DFT results

Calculations on mercury gallium sulfide [Ama2] (+1.2% biaxial strain in the (001) plane) with DFT (PBEsol) yield a theoretical min. direct gap of 0.572 eV. Experiment gives unstrained HgGa2S4 (I-4) a smallest direct gap of 2.84 eV.
Calculations on pre-perovskite PbTiO3 [I4/m] with DFT (PBEsol) yield a theoretical min. direct gap of 2.204 eV.
With HSE06@PBE, we obtain for CdSnO2 [Cmc21] a theoretical min. direct gap of 1.825 eV.
Calculations on KLaZr2O6 [Fm-3m] with PBEsol+U yield a theoretical min. direct gap of 2.480 eV.
With WC, we obtain for Ba2SrTi3O9 [P-3m1] a theoretical min. direct gap of 1.960 eV.
With HSE06@PBE, we obtain for barium dioxide [Pnma] (at 4.5 GPa) a theoretical min. direct gap of 5.420 eV.
With GLLB-SC, we obtain for anhydrous calcium sulfate [F-43m] a theoretical min. direct gap of 10.96 eV.
With GW (G0W0 from PBE), we obtain for cubic strontium titanium trioxide a theoretical min. direct gap of 3.560 eV. Experiment gives it a smallest direct gap of 3.75 eV (cubic perovskite, Γ-Γ).